{"compound": "Al3In2P5", "space_group": "No. 119", "method": "LDA", "formation energy [eV atom⁻¹]": -0.46}